When PtCu₂Au [#123] is calculated with r2SCAN, the zz component of the Pt electric-field-gradient tensor in its principal axis system is 7.65 ×10²¹ V/m² and the EFG asymmetry parameter η at the Pt site is 0.00.
When LaMn₂Ir₃ [#191] is calculated with r2SCAN, the zz component of the Ir electric-field-gradient tensor in its principal axis system is -19.3 ×10²¹ V/m², the EFG asymmetry parameter η at the Ir site is 0.34, the magnitude of the Ir quadrupole coupling constant is 380 MHz and the highest ν_NQR(Ir) is 194 MHz.
We ran r2SCAN on La₂MnAuC [#123] and found that its zz component of the Au electric-field-gradient tensor in its principal axis system is 7.02 ×10²¹ V/m², its EFG asymmetry parameter η at the Au site is 0.00, its magnitude of the Au quadrupole coupling constant is 92.8 MHz and its highest ν_NQR(Au) is 46.4 MHz.
We ran r2SCAN on HfPd2Pt [I4/mmm] and found that its zz component of the Pt electric-field-gradient tensor in its principal axis system is -31.2 ×10²¹ V/m² and its EFG asymmetry parameter η at the Pt site is 0.00.
When Mg₃Ru₂PtSn₃ [#189] is calculated with r2SCAN, the zz component of the Pt electric-field-gradient tensor in its principal axis system is 25.8 ×10²¹ V/m² and the EFG asymmetry parameter η at the Pt site is 0.00.
We ran r2SCAN on La₆CoRu₂Au [#146] and found that its zz component of the Au electric-field-gradient tensor in its principal axis system is -21.8 ×10²¹ V/m² and its EFG asymmetry parameter η at the Au site is 0.00.
We ran r2SCAN on YPdAuSi₂ [#119] and found that its zz component of the Pd electric-field-gradient tensor in its principal axis system is -0.75 ×10²¹ V/m², its magnitude of the Pd quadrupole coupling constant is 12.0 MHz and its highest ν_NQR(Pd) is 3.61 MHz.
When Co₃Ni₂Pt₄ [#12] is calculated with r2SCAN, the zz component of the Ni electric-field-gradient tensor in its principal axis system is 2.11 ×10²¹ V/m², the EFG asymmetry parameter η at the Ni site is 0.53, the magnitude of the Ni quadrupole coupling constant is 8.26 MHz and the highest ν_NQR(Ni) is 4.32 MHz.
When Na₃Ag₃HgCl₈ [#166] is calculated with r2SCAN, the zz component of the Hg electric-field-gradient tensor in its principal axis system is -0.192 ×10²¹ V/m², the EFG asymmetry parameter η at the Hg site is 0.00, the magnitude of the Hg quadrupole coupling constant is 1.79 MHz and the highest ν_NQR(Hg) is 0.896 MHz.
When RhAuZn₂ [#123] is calculated with r2SCAN, the zz component of the Au electric-field-gradient tensor in its principal axis system is -19.3 ×10²¹ V/m², the EFG asymmetry parameter η at the Au site is 0.00, the magnitude of the Au quadrupole coupling constant is 256 MHz and the highest ν_NQR(Au) is 128 MHz.
We ran r2SCAN on Hf₂Pd₃Au₃ [#155] and found that its zz component of the Au electric-field-gradient tensor in its principal axis system is -23.0 ×10²¹ V/m², its EFG asymmetry parameter η at the Au site is 0.02, its magnitude of the Au quadrupole coupling constant is 304 MHz and its highest ν_NQR(Au) is 152 MHz.
When Y₅Pt₂ [#15] is calculated with r2SCAN, the zz component of the Pt electric-field-gradient tensor in its principal axis system is 29.0 ×10²¹ V/m² and the EFG asymmetry parameter η at the Pt site is 0.91.